DFT results

Ba<sub>3</sub>IrSi<sub>3</sub>N<sub>3</sub> (P6<sub>3</sub>/m) by DFT-LDA -> magnetic moment per atom 0.0 μ_B/atom
YRh<sub>2</sub>Pb (Fm-3m) by DFT (PBE) -> magnetic moment per atom 0.0 μ_B/atom
Y<sub>3</sub>O<sub>4</sub>Br (Cmcm) by HSE06 hybrid DFT -> magnetic moment per atom 0.0 μ_B/atom
CrWI6 (R3) by r²SCAN+rVV10 -> magnetic moment per atom 0.8 μ_B/atom
Na<sub>2</sub>YbCdSb<sub>2</sub> (Pmc2<sub>1</sub>) by r²SCAN+rVV10 -> magnetic moment per atom 0.0 μ_B/atom
Th2Rh3Ge5 (Ibam) by r2SCAN meta-GGA -> magnetic moment per atom 0.0 μ_B/atom
ThOI (R-3m) by r²SCAN+rVV10 -> magnetic moment per atom 0.0 μ_B/atom
Ca2CdWO6 (P21/c) by r2SCAN meta-GGA -> magnetic moment per atom 0.0 μ_B/atom
Li<sub>3</sub>Ni<sub>2</sub>CoO<sub>6</sub> (C2/m) by r²SCAN+U (remark: the magnetic order is undecided) -> magnetic moment per atom 0.0 μ_B/atom
Ni<sub>2</sub>PdBr<sub>6</sub> (P-31m) by r²SCAN+rVV10 -> magnetic moment per atom 0.0 μ_B/atom
ZrMnAl2 (P4/mmm) by r2SCAN meta-GGA -> magnetic moment per atom 0.0 μ_B/atom
V5Fe8Al3 (Pm-3m) by r2SCAN meta-GGA -> magnetic moment per atom 0.0 μ_B/atom
WCl<sub>3</sub> (R-3) by r²SCAN+U -> magnetic moment per atom 0.0 μ_B/atom
TaCrGe (P4/nmm) by r2SCAN meta-GGA -> magnetic moment per atom 0.0 μ_B/atom
RhNbO<sub>4</sub> (Cmm2) by r2SCAN meta-GGA -> magnetic moment per atom 0.0 μ_B/atom
O (R-3) by r²SCAN+D4 -> magnetic moment per atom 0.0 μ_B/atom
Tb<sub>2</sub>ThC<sub>2</sub>F<sub>2</sub> (R-3m) by r2SCAN meta-GGA (remark: 4f moments left out) -> magnetic moment per atom 0.0 μ_B/atom
C<sub>2</sub>O<sub>2</sub>N<sub>2</sub>S<sub>2</sub> (C2/c) by r²SCAN+D4 -> magnetic moment per atom 0.0 μ_B/atom
BeB2O3F2 (R3) by DFT (PBE) -> magnetic moment per atom 0.0 μ_B/atom
Cs<sub>3</sub>V<sub>2</sub>Br<sub>7</sub> (Cmmm) by r²SCAN+U -> magnetic moment per atom 0.0 μ_B/atom
RbLiMn<sub>2</sub>As<sub>2</sub> (P4/nmm) by r²SCAN+rVV10 -> magnetic moment per atom 0.0 μ_B/atom
AgBa<sub>2</sub>IO<sub>6</sub> (I4/m) by r²SCAN+rVV10 -> magnetic moment per atom 0.0 μ_B/atom
Ga<sub>4</sub>SiSe<sub>4</sub> (I-4) by DFT (PBE) -> magnetic moment per atom 0.0 μ_B/atom
Rb2CuC3 (R3m) by HSE06 hybrid DFT -> magnetic moment per atom 0.0 μ_B/atom